formula	symmetry	functional	net spin moment [μ_B/atom]
sodium hexafluorostannate	Fddd, orthorhombic	r2SCAN	0.00
Fe2Cs2AsP	P4mm, tetragonal	r2SCAN	0.00
Ti2Na2Sb2O	I4/mmm, tetragonal	PBE	0.07
CuBaN	C2/c, monoclinic	r2SCAN	0.00
Li9Sr2Ga8	R-3m	r2SCAN	0.00
VK3Se4	Pnma, orthorhombic	r²SCAN+rVV10	0.00
platinum(IV) bromide	Fdd2, orthorhombic	r²SCAN+rVV10	0.00
ZrNa2Se3	C2/m, monoclinic	PBE	0.00
CsZnP	P4/nmm	r²SCAN+rVV10	0.00
BaB2Se4	Cccm	PBE	0.00
BeFeRbAs2	P42/mmc, tetragonal	r²SCAN+rVV10	0.00
PdFr2Br2Cl2	Cmce, orthorhombic	r²SCAN+rVV10	0.00